We ran r2SCAN+rVV10 with HSE06 band edges on an orthorhombic AlInN2(100) [wurtzite (11-20)]/tetragonal CsAgO(110) stack and found that its VBO (AlInN2 − CsAgO) is 1.22 eV and its CBO (AlInN2 − CsAgO) is 0.998 eV.